Ti4SnSb [P-6m2]
functional: mBEEF
density of electronic states g(E) within roughly 0.2 eV on either side of the Fermi level: 1.049 states/eV per atom

hexagonal Ni7W [P-6m2, no. 187], uniaxial strain ε = -1.5% along [1-100]
functional: PBEsol
density of electronic states g(E) within roughly 0.2 eV on either side of the Fermi level: 0.981 states/eV per atom
E(ε) − E(0): 2.302 meV/atom
σ (uniaxial, tension positive): -4.402 GPa